Computed values

Compound & Space group & System & Method & Remark & Result & lab value \\
\hline
tetragonal SrLa$_2$Cu$_2$O$_6$ & I4/mmm, No. 139 & uniaxial strain ε = -2% along [100] & revPBE & - & theoretical band gap 0.0 eV & - \\
Sr7CaTi8O24 & Pm-3m & +0.5% biaxial strain in the (111) plane & PET-OMat-S (machine-learned potential) & - & volume 12 Å³/atom & - \\
monoclinic InGaO$_3$ & Cm, No. 8 & uniaxial strain ε = +3% along [001] & PBE0@PBE & - & theoretical band gap 3.4 eV & unstrained InGaO3 (β-Ga2O3 type, C2/m): band gap 3.3 eV (approximate) \\
orthorhombic SiGeC$_{14}$ & Imm2, No. 44 & (100)-plane biaxial strain: +1.5%, cell clamped out of plane & GFN1-xTB (tight binding) & - & energy relative to the unstrained cell 9.198 meV/atom; mean in-plane stress, positive in tension 13.32 GPa & - \\
WTaS$_4$ & - & two-dimensional (2D) nanosheet & GGA-PBE & - & formation energy -0.9 eV/atom & - \\
CuPtS2 & P-3m1 & - & GGA-PBEsol & - & volume 15 Å³/atom & - \\
C49-TiSi$_2$ & - & +1.5% equibiaxial strain in (001) & GGA-PBEsol & - & energy relative to the unstrained cell 4.858 meV/atom; mean in-plane stress, positive in tension 3.836 GPa & - \\
In3BP4 & P-43m & - & GGA-PBEsol & without LO-TO splitting & highest zone-center phonon frequency 543 cm-1 & - \\
rhombohedral AsSb$_3$STe$_5$ & R3m, No. 160 & - & HSE06 hybrid DFT & - & theoretical band gap 0.5 eV & - \\
cubic Be$_4$TeO$_7$ & F$\bar{4}$3m, No. 216 & - & GGA-PBE & - & lattice constant a 7.659 Å; density 4.075 g/cm³; mean distance to the nearest neighbour 1.666 Å & a = 7.577 Å (cubic, neutron powder diffraction), density 4.2 g/cm³ (cubic, powder, measured density) \\
Fe5BiO8 & R-3m & - & PBE+U & - & formation energy -1.6 eV/atom & - \\
Fe2Co3Ni3 & P-4m2 & +1% biaxial strain in the (001) plane & r2SCAN meta-GGA & - & density of states within about 0.2 eV of the Fermi level 0.584 states/eV per atom; spin polarisation near the Fermi level -57.87 %; largest spin moment on one atom 2.955 μB & - \\